| crystal | symmetry | method | result |
|---|---|---|---|
| VTaO4 | I-4m2 | r2SCAN | mean density of states in a window of roughly ±0.4 eV centred on EF 0.264 states/eV per atom; spin polarization near EF 95.92 %; largest single-site spin moment (m_max) 1.662 μB |
| delta-hafnium nitride | - | PBEsol+SOC | mean density of states in a window of roughly ±0.4 eV centred on EF 0.307 states/eV per atom |